β-Si₃N₄(0001) surface with 6.0 NH₂/nm² and 6.0 NH/nm², reaction N-H* + SiH2I2 → N-SiH2I* + HI (first ligand exchange), slab model with a 1.50 nm² lateral cell by HSE06-D3(BJ)//r²SCAN+rVV10 (remark: not checked against measurements) → pre-reaction adsorption energy, negative when bound -0.90 eV, reaction energy with both reactants and products at infinite separation -0.28 eV, energy of the adsorbed products relative to the separated reactants, before desorption -1.29 eV, energy required to desorb the gaseous product 1.01 eV
Ge–O bond cleavage in GeCl(OH)₂-OGeH₃ (a cluster model of GeO₂) by HF together with H₃O⁺ in aqueous solution, with 3 extra water molecules treated explicitly, 1 mol L⁻¹ preassembled etchant, via an associative pathway by LC-ωPBE-D3(BJ)/SMD//B3LYP-D4 (remark: this method missed its lab check) → activation free energy at 25 °C (largest rise from the reactants or any earlier minimum) 44.5 kJ/mol, log10(k_Eyring/s⁻¹) per bond at 25 °C with 1 mol/L pre-associated etchant 5.0
SiBr₂N(CH₃)₂(a) → SiBrN(CH₃)₂(a) + Br(a) on the Si-terminated (112) face of the tetragonal polymorph of WSi₂ by RPBE//rev-vdW-DF2 → reaction barrier measured from the adsorbed reactant 0.09 eV
clean (001) surface of silicon with 2×1 periodicity, reaction Pb (adatom) + Si (top layer) → Pb (top layer) + Si (adatom) (incorporation of an adatom), slab model with a 2.36 nm² lateral cell by RPBE//r²SCAN+rVV10 (remark: not checked against measurements) → energy of incorporation, negative when favorable 0.35 eV
amorphous Ga-Zn oxide (Ga:Zn = 5:1), O vacancy (charge +1; the missing O was bonded to 3 Ga; nearest metals Ga at 1.9 Å, Ga at 2.1 Å, Ga at 2.4 Å, Ga at 2.4 Å and Ga at 3.2 Å) by HSE06 on r²SCAN geometries (remark: not checked against measurements; a learned potential made the glass; this form is never the stable one in HSE06) → standard deviation σ of the entire In, Ga and H hyperfine pattern in ESR 59.3 mT, square root of the second central moment of the full EPR spectrum due to In, Ga and H hyperfine interactions without the nucleus contributing most 39.9 mT, PR_spin (fraction of cell, ≈170 atoms) 0.041
non-crystalline In–Ga–Zn oxide with [In]:[Ga]:[Zn] = 2:1:3, In atom (bonded to 6 O; 2.67 Å from the defect) at interstitial H (charge +1; as a hydroxyl; nearest metals Zn at 2.5 Å, In at 2.7 Å, In at 2.7 Å, In at 2.7 Å and Zn at 2.9 Å) by LAK on r²SCAN geometries (remark: such values missed their lab check, which had only other elements; a learned potential made the glass; includes a lasting rearrangement of the glass) → ¹¹⁵In C_Q -377 MHz
the reaction SiHCl3* → SiHCl2* + Cl* on Ir(111) by r²SCAN+rVV10//rev-vdW-DF2 (remark: the same calculation in rev-vdW-DF2 missed its lab check; it probably has a faster way to split; the saddle is mainly another motion than the bond's breaking) → reaction barrier measured from the adsorbed reactant 0.46 eV, transition-state energy referenced to the vapor-phase reactant -0.18 eV
reaction Al(C2H5)(Cp)* → Al(Cp)* + C2H5* on Al-terminated Al3Ti(110) by optB88-vdW//rev-vdW-DF2 (remark: the same calculation in rev-vdW-DF2 missed its lab check; the saddle has no imaginary mode on a rigid slab) → reaction barrier measured from the adsorbed reactant 0.09 eV
Me2AlCl on bare RuAl(110), coverage 1.00 per nm², reacted: split into AlC2H6 (on Ru) and Cl (on Al and Ru), 1 Al-Cl bond opened by r²SCAN+rVV10 (remark: this method missed its lab check; counts from the monomer, though the vapour can be largely dimers; other products may be lower) → adsorption energy of the reacted state relative to the gas-phase molecule (negative if exothermic) -2.48 eV
the gas-phase dissociation MnCl2 → MnCl + Cl by PBE0-D3(BJ)//ωB97X-D3(BJ) (remark: not checked against measurements) → bond strength (BDE, 0 K) 4.48 eV
zinc-blende GaSb, Mg substitutional on Ga, defects of charge -1, ignoring scattering from mobile carriers by r²SCAN + T-matrix and Boltzmann transport (remark: this method missed its lab check on dopants that give free carriers; the defect's scattering is probably a little low) → lattice heat conductivity for 1 × 10¹⁷ defects per cubic centimetre at room temperature 36.2 W m⁻¹ K⁻¹, lattice thermal conductivity κL (300 K, 1e18 defects/cm³) 35.9 W m⁻¹ K⁻¹, 300 K lattice thermal conductivity at a defect density of 1E19 cm-3 33.4 W m⁻¹ K⁻¹, lattice heat conductivity for 1 × 10²⁰ defects per cubic centimetre at room temperature 22.6 W m⁻¹ K⁻¹, lattice thermal conductivity at room temperature for a defect concentration of 1 × 10²¹ cm⁻³ 9.53 W m⁻¹ K⁻¹
pristine TiN(100), reaction InCp → C5H4In* + H* (by C-H scission, on the surface's metal atoms; InCp = (cyclopentadienyl)indium), 1.16 nm² of surface per supercell by RPBE//r²SCAN+rVV10 (remark: r2SCAN+rVV10 missed its lab check on barriers; its electronic state is in doubt) → ETS − EIS, with the adsorbed state as initial state (IS) 1.69 eV, energy of the transition state with respect to the separated reactants 1.99 eV
gaseous VBr4⁻, triplet, anion of: vanadium tetrabromide by ωB97X-D3(BJ) → zero-point energy 0.097 eV, lowest harmonic vibrational wavenumber 55 cm-1, maximum harmonic vibrational wavenumber 338 cm-1
one added water molecule (whole or as two hydroxyls) in amorphous In-Zn oxide (In:Zn = 1:2), at a site beside a void where it rests at charge 0 as two hydroxyls, with O bonded to Zn at 1.95 Å, In at 2.19 Å, Zn at 2.29 Å, and O bonded to Zn at 1.96 Å, Zn at 1.98 Å, Zn at 2.46 Å by DD-PBE0 (remark: a learned potential made the glass; not checked against measurements, and a related check on crystals missed; one site in one model) → energy of the hydroxyl pair with respect to the undissociated molecule -1.12 eV
the aqueous cleavage of the Si-N bond of Si(NHSiH3)F2-NHSiH3 (a cluster model of silicon nitride) by F⁻, 3 further explicit waters, etchant at 1 mol/L, associative path by PBE0-D3(BJ)/SMD//B3LYP-D4 (remark: this method missed its lab check; the change with temperature is unreliable; ωB97M-V's Si-N barriers are far below those from measured etch rates) → log10 of the Eyring rate constant per bond (s⁻¹) at 80 °C and 1 M etchant 2.8
α-Al₂O₃, Cu in an interstitial position, most stable geometry for each charge state by HSE06 (remark: the supercell may bias an open shell's anisotropy; not checked against measurements) → dE_f/dε_∥ ((001) biaxial strain, tension positive, charge state +2, EF = E_VBM) 16 meV/%, dE_f/dε for uniaxial stress ∥ [100] (ε > 0 in tension, q = +2, EF = E_VBM, min. over orientations) -22 meV/%, max ∂E_form/∂ε for [100] uniaxial stress, tension positive, maximum taken over orientations, charge state q = +2, εF = VBM 24 meV/%
bare Rh(111) slab, surface Rh atom (bonded to 9 Rh, and to C and Al of the adsorbate; 0.2 Å above the adsorbate-free surface's top heavy atom) beside intact adsorbed AlMeCl2, surface coverage 1.01 nm⁻² by r²SCAN ΔSCF on r²SCAN+rVV10 geometries (remark: its lab check passed, but had no case like this) → BE(Rh 3d5/2) relative to the Fermi edge with single-line experimental calibration 307.20 eV, ΔEB(Rh 3d5/2) relative to the substrate line -0.01 eV, Rh 3d5/2 CLS in the initial-state approximation, relative to the substrate peak -0.31 eV, ΔBE_final(Rh 3d5/2) vs. substrate peak 0.30 eV
non-crystalline In–Ga–Zn oxide with [In]:[Ga]:[Zn] = 1:3:6, In atom (neighbours O at 2.06, 2.08, 2.08, 2.18 and 2.22 Å; nearest metal Zn at 2.94 Å; 6.5 Å from the defect) at an O vacancy holding one H (charge 0; as H on metal; the missing O was bonded to 1 In and 2 Zn; nearest metals Zn at 1.8 Å, In at 2.2 Å, Zn at 2.5 Å, Zn at 2.8 Å and Zn at 3.0 Å) by HSE06 on r²SCAN geometries (remark: not checked against measurements; a learned potential made the glass; it may ionize in a larger cell; this method's Ga and In couplings were 30 to 70% too small in two measured radicals; the isotropic part lacks core polarization; this form is never the stable one in HSE06) → A_iso(¹¹⁵In) 103 MHz, A_min(¹¹⁵In) (hyperfine principal value of smallest magnitude) 102 MHz, ¹¹⁵In HFCC (intermediate-magnitude principal component) 102 MHz, ¹¹⁵In hyperfine interaction along the principal axis of strongest coupling 104 MHz
anatase-structured TiO₂, (100) film at +2% biaxial strain, space group Imma, the ideal anatase cell's axes, single domain at 0 K and fixed strain by PBEsol (remark: the same calculation in r2SCAN+rVV10 missed its lab check) → mean zero-frequency dielectric permittivity ε(0) 62.1, static dielectric constant perpendicular to the film 51.8, static dielectric constant ε0 in the a direction 51.8, static dielectric tensor component εbb 104, total (ionic + electronic) dielectric constant in the c direction 30.3
gas-phase dissociation CrO2H(OiPr)⁻ → CrO2(OiPr) + H⁻ by ωB97M-V//ωB97X-D3(BJ) (remark: not checked against measurements; the double hybrid and the other functionals disagree) → dissociation energy at 0 K 4.22 eV
clean Si(111)-2×2 with adatoms, reaction Ge2H6(g) → GeH3* + GeH3* (dissociative adsorption; GeH3 goes to the Si rest atom and GeH3 to the Si adatom) at an adatom and the nearest rest atom (bare Si and bare Si), 1.54 nm² cell by rev-vdW-DF2//r²SCAN+rVV10 (remark: r2SCAN+rVV10 missed its lab check on barriers) → surface reaction barrier from the adsorbed reactant, E_act 0.52 eV, ETS − E(separated reactants) 0.12 eV, ΔE‡_rev 2.10 eV, effective energy barrier (largest climb from any state to any later state on the path) 0.52 eV
amorphous InGaZnO₄ with a low mass density of 4.75 g cm⁻³, O atom (bonded to 2 In and 1 Ga; 3.20 Å from the defect) at an O vacancy (charge 0; the missing O was bonded to 1 In and 2 Ga; nearest metals In at 1.6 Å, Ga at 1.6 Å, Ga at 2.5 Å, Ga at 3.3 Å and Ga at 3.6 Å) by HSE06 on r²SCAN geometries (remark: such values missed their lab check; a learned potential made the glass; includes a lasting rearrangement of the glass) → C_Q (e²qQ/h) of ¹⁷O 5.56 MHz
gas-phase reaction Sc(OiPr)3 + NH3 → Sc(NH2)(OiPr)2 + iPrOH by PBE0-D3(BJ) (remark: not checked against measurements; the saddle lies below the separated products; the reactants first form a complex; the barrier from the reactants' complex may be much higher) → enthalpy of activation at 298 K (one step, relative to separated reactants) -36.8 kJ/mol, entropy of the transition state relative to the separated reactants at 298 K and 1 bar, single step -187 J/(mol K)
TiAl3-type HfGa₃ by PBEsol (remark: not checked against measurements) → a-axis Drude plasma energy squared 30.8 eV², square of the intraband plasma energy along the c axis 25.3 eV²
La substitutional at the W site of freestanding single-layer 2H-WSe₂ by r²SCAN+rVV10 (remark: a lower bound, as the guest's own compounds aren't counted; not checked against measurements) → formation energy when neutral (W-rich, with La from double-hcp La) 0.92 eV, formation energy when neutral (Se-rich, with La from double-hcp La) -0.71 eV
ionizing electron–MoCl₂(CO)₂ collision in the gas phase that yields the MoCl₂(CO) cation, a neutral CO fragment and 2 free electrons by PBE0-D3(BJ)//ωB97X-D3(BJ) (remark: not checked against measurements) → thermodynamic threshold energy at 0 K 10.11 eV
gas-phase reaction WOI4 → WI4 + O by ωB97M-V//PBE0-D3(BJ) (remark: not checked against measurements; unsure, as CCSD(T) disagrees) → ΔH_298K of reaction 517.1 kJ/mol
Ag (space group Fm-3m), Sn on Ag's site at the intrinsic stacking fault on (111), vs. its position in the bulk host by r²SCAN (VASP) (remark: not checked against measurements) → site energy at 1.2 Å from the fault center (hexagonal stacking) -0.037 eV, E_site at d = 3.6 Å from the fault center (cubic layer) -0.011 eV, E_site at d = 5.9 Å from the fault center (cubic layer) -0.002 eV, E_site at d = 10.7 Å from the fault center (cubic layer) -0.001 eV
LaAlSi₂ (space group P-3m1), r²SCAN geometry by r2SCAN → ballistic conductance per unit area across the (0001) plane 0.126 ×10¹⁵ S/m², ballistic conductance per unit area across the (10-10) plane 0.384 ×10¹⁵ S/m², ballistic conductance per unit area across the (11-20) plane 0.393 ×10¹⁵ S/m², ballistic conductance per unit area across the (10-11) plane 0.364 ×10¹⁵ S/m²
(0001)-oriented 4H-SiC bearing a single OH on every first-layer Si, following ligand exchange of OH for F at an areal density of 1.0 × 10¹⁴ cm⁻², periodic surface cell, 0.98 nm² in area by RPBE//r²SCAN+rVV10 (remark: on the hexagonally stacked one of this polytype's two terraces; r2SCAN+rVV10 missed its lab check on level shifts; the starting surface has a lower form) → ΔV_vac relative to the unmodified surface, referenced to the bulk-like potential in the slab interior 0.11 eV
missing Mo atom next to an adsorbed H atom in unsupported monolayer 2H-MoTe₂ by HSE06 (remark: the same atoms are lower as another defect; such sites, shapes and spins missed their lab check) → net atomic charge of H from Bader analysis, charge state -1 -0.25 e, shortest H–Te interatomic distance at charge -2 1.70 Å, out-of-plane height of H above the monolayer's outer atomic plane in the -2 charge state 1.31 Å, net atomic charge of H from Bader analysis, charge state -2 -0.27 e
amorphous Ga-Zn-O with Ga:Zn = 1:2, Zn atom (neighbours O at 1.92, 1.97, 2.04 and 2.05 Å; nearest metal Zn at 2.87 Å; 4.65 Å from the defect) at an O vacancy (charge +1; the missing O was bonded to 2 Ga and 2 Zn; nearest metals Zn at 1.7 Å, Ga at 1.8 Å, Ga at 2.2 Å, Zn at 2.9 Å and Ga at 3.6 Å) by r2SCAN (remark: a learned potential made the glass; this form is never the stable one in HSE06) → local s spin magnetization inside the PAW sphere 0.004 electrons, np↑ − np↓ within the atomic PAW sphere 0.003 electrons, l = 2 spin population in the atom's PAW augmentation sphere 0.001 electrons